Simulation summary

crystal, case, method, remark, result
t-hafnium oxide, substitutional Rh impurity at the Hf site, r2SCAN, this charge state isn't settled, Bader charge of the Rh atom (defect charge +7) 2.04 e; Bader charge of the Rh atom (defect charge +6) 2.02 e; Bader charge of the Rh atom (defect charge +2) 1.73 e
zinc-blende boron nitride, substitutional Rh impurity at the B site, r2SCAN, -, Bader charge of the Rh atom (defect charge +2) 1.20 e; Bader charge of the Rh atom (defect charge +1) 1.07 e; Bader charge of the Rh atom (defect charge -1) 0.73 e; Bader charge of the Rh atom (defect charge -2) 0.48 e